{"formula": "Li2MnSiSe4", "sg": "I-42m", "case": "+0.75% biaxial strain in the (001) plane", "xc": "r2SCANh", "largest atomic spin magnetic moment [μ_B]": 4.495}
{"formula": "NiOF3", "sg": "C2/m", "case": "-2.4% uniaxial strain along [010]", "xc": "DFT-HSE06", "remark": "doubtful: the run may have ended in a false, metastable or unconverged electronic or spin state", "largest atomic spin magnetic moment [μ_B]": 1.171}
{"formula": "Cr2BaO5", "sg": "No. 59", "case": "under uniaxial strain of +4.5% in the [001] direction, other dimensions fixed", "xc": "AK13", "largest atomic spin magnetic moment [μ_B]": 2.013}
{"formula": "NiVO4", "sg": "C2/m", "xc": "DFT-HSE06", "largest atomic spin magnetic moment [μ_B]": 0.925}
{"formula": "VCsAs2O7", "sg": "No. 5", "case": "+4.5% biaxial strain parallel to (010)", "xc": "DFT-PBEsol", "largest atomic spin magnetic moment [μ_B]": 1.382, "E(ε) − E(0) [meV per atom]": 12.01, "mean in-plane stress σ∥ (positive = tensile) [GPa]": 2.320}
{"formula": "PbNiRb2O4", "sg": "No. 10", "xc": "BEEF-vdW", "largest atomic spin magnetic moment [μ_B]": 1.541}
{"formula": "Co2BC3", "sg": "No. 69", "xc": "DFT (LDA)", "remark": "doubtful", "largest atomic spin magnetic moment [μ_B]": 0.001, "spin polarization around the Fermi energy [%]": -8.81}
{"formula": "PtPdMnO6", "sg": "No. 163", "case": "in the ferromagnetic phase", "xc": "rev-vdW-DF2", "largest atomic spin magnetic moment [μ_B]": 2.742}
{"formula": "chromium diarsenide (CrAs2)", "sg": "No. 58", "case": "FM configuration", "xc": "DFT-PBEsol", "largest atomic spin magnetic moment [μ_B]": 1.937}
{"formula": "Sn2CoN2", "sg": "I4/mmm", "xc": "DFT-HSE06", "remark": "doubtful", "largest atomic spin magnetic moment [μ_B]": 2.039}
{"formula": "CoRb2F6", "sg": "No. 225", "xc": "DFT-HSE06", "largest atomic spin magnetic moment [μ_B]": 0.932}
{"formula": "CrBaF6", "sg": "No. 166", "case": "magnetic moments reversed on every other (10-11) plane", "xc": "DFT (LDA)", "largest atomic spin magnetic moment [μ_B]": 1.819}
{"formula": "Al2CuCoAg2Ti2", "sg": "No. 115", "xc": "PBEsol+SOC", "remark": "doubtful", "largest atomic spin magnetic moment [μ_B]": 0.387}
{"formula": "NiPtPdMn", "sg": "No. 47", "case": "at the lattice parameters of MnCoPtNi", "xc": "DFT-PBEsol", "largest atomic spin magnetic moment [μ_B]": 3.195}
{"formula": "VKCsF2Br4", "sg": "No. 119", "xc": "MS2", "largest atomic spin magnetic moment [μ_B]": 0.948}
{"formula": "Mn2Cd2SeTe3", "sg": "No. 156", "xc": "PBEsol+SOC", "largest atomic spin magnetic moment [μ_B]": 4.347, "maximum absolute m_orb over all atomic sites [μ_B]": 0.022}
{"formula": "CuPd2Fe", "sg": "No. 139", "case": "up-up-down-down magnetic structure", "xc": "DFT-r2SCAN", "largest atomic spin magnetic moment [μ_B]": 3.476, "energy difference E − E(ferromagnetic start) [meV per Fe atom]": 90.89}
{"formula": "Ca2MnO3", "sg": "Immm", "xc": "PBE0", "largest atomic spin magnetic moment [μ_B]": 4.549, "median optical excitation energy [eV]": 11.79}
{"formula": "CrScNa2Se4", "sg": "No. 10", "case": "FM configuration", "xc": "DFT-r2SCAN", "largest atomic spin magnetic moment [μ_B]": 3.154}
{"formula": "MnAuCsTe2", "sg": "No. 67", "case": "uud spin arrangement", "xc": "DFT-r2SCAN", "largest atomic spin magnetic moment [μ_B]": 4.362, "energy relative to the solution from a ferromagnetic initial guess [meV per Mn atom]": -87.52}
{"formula": "Mn6S4SeTe", "sg": "No. 8", "xc": "DFT-r2SCAN", "remark": "not the ground state", "largest atomic spin magnetic moment [μ_B]": 4.524}
{"formula": "HNiOF", "sg": "No. 160", "case": "FM configuration", "xc": "DFT-HSE06", "largest atomic spin magnetic moment [μ_B]": 1.737}
{"formula": "VBa2O3H", "sg": "No. 71", "xc": "AM05", "largest atomic spin magnetic moment [μ_B]": 1.194}
{"formula": "potassium pentafluoromanganate(III) (K2MnF5)", "sg": "No. 123", "xc": "SOGGA11", "remark": "not the ground state", "largest atomic spin magnetic moment [μ_B]": 3.643}
{"formula": "double perovskite DyBa2SbO6", "xc": "DFT-r2SCAN", "largest atomic spin magnetic moment [μ_B]": 4.822}
{"formula": "CdVF6", "sg": "Fm-3m", "case": "spins alternating (001) planes", "xc": "DFT-r2SCAN", "largest atomic spin magnetic moment [μ_B]": 0.947}
{"formula": "La2CoCrO6", "sg": "R-3", "xc": "DFT-r2SCAN", "largest atomic spin magnetic moment [μ_B]": 2.810}
{"formula": "FeNaSb2O6", "sg": "No. 146", "xc": "r2SCAN+rVV10", "remark": "not the ground state", "largest atomic spin magnetic moment [μ_B]": 4.074}
{"formula": "MnHgBr6", "sg": "No. 12", "xc": "DFT (LDA)", "largest atomic spin magnetic moment [μ_B]": 2.850}
{"formula": "Sn5Co4Fe", "sg": "No. 123", "xc": "DFT-r2SCAN", "remark": "doubtful: two programs disagree under PBEsol", "largest atomic spin magnetic moment [μ_B]": 1.575}
{"formula": "Ag2MnGaSe4", "sg": "Ama2", "xc": "DFT-HSE06", "largest atomic spin magnetic moment [μ_B]": 4.394}
{"formula": "MgZnPbMnO6", "sg": "R3", "xc": "PBEsol+SOC", "largest atomic spin magnetic moment [μ_B]": 2.693, "maximum absolute m_orb over all atomic sites [μ_B]": 0.027}